Calculated properties

| formula | symmetry | system | functional | result |
|---|---|---|---|---|
| Ta2Nb2TiN5 | #187 | - | DFT (PBEsol) | density of states within about 0.2 eV of the Fermi level 0.309 states/eV per atom |
| Pt3TeSe5 | #146 | - | r2SCAN-L | calculated band gap 0.00 eV |
| Al2Ga2N3As | #156 | -1.2% uniaxial deformation along [0001] | PET-OMat-S (machine-learned potential) | energy relative to the unstrained cell 1.294 meV/atom; uniaxial stress, positive in tension -2.634 GPa |
| Ti2CrN | R3m | - | optPBE-vdW | density of states within about 0.2 eV of the Fermi level 0.863 states/eV per atom; mean Fermi velocity 2.331 10⁵ m/s; spin polarisation near the Fermi level 6.42 %; largest spin moment on one atom 2.196 μB |
| Nb7Ru | #229 | +1.5% uniaxial deformation along [001] | r2SCAN+SOC | volume 17.4 Å³ per atom |
| Pb2HgO2Cl2 | C2/m | +2.4% biaxial strain in the (010) plane, other dimensions held | HSE06 hybrid DFT | calculated band gap 3.39 eV |
| Sc2Zr3Co2 | #12 | pressure: 3 GPa | HSE06 hybrid DFT | density of states within about 0.2 eV of the Fermi level 0.819 states/eV per atom |
| Ag2CdGeTe3S | #8 | Cm ordering, 67% unlike pairs | HSE06 hybrid DFT | energy relative to the P1 order with 67% unlike pairs 8.333 meV/atom |